First-principles data

## amorphous In-Ga-Zn oxide (In:Ga:Zn = 1:4:1), Ga atom (bonded to 4 O at 1.82 to 1.87 Å), defect-free, quenched sample 7
HSE06 on r2SCAN geometries results
remark: such values missed their lab check; a learned potential made the glass
quadrupole coupling C_Q of ⁷¹Ga: -4.4 MHz

## short-circuited TiN(111)/Al0.67Sc0.33N(0001)/TiN(111) capacitor with a wurtzite film and Ti-terminated electrodes, 8 cation planes thick, ordered alloy with zigzag chains of the rarer cation, rock-salt TiN strained to fit the film, abrupt single-domain model, polarized from bottom to top, with one added H atom in the layer of cation plane 7 from the bottom, one per 55 Å², neutral cell, planes counted from the interface that the polarization points away from
r2SCAN+rVV10 results
remark: not checked against measurements; the electrode is strained by up to 5.6%
density of states at the Fermi level in cation plane 1: 0.050 per eV per cation
density of states at the Fermi level in cation plane 2: 0.0073 per eV per cation
density of states at the Fermi level in cation plane 3: 0.00074 per eV per cation
density of states at the Fermi level in cation plane 4: 0.00011 per eV per cation
density of states at the Fermi level in cation plane 5: 0.00011 per eV per cation
density of states at the Fermi level in cation plane 6: 0.00047 per eV per cation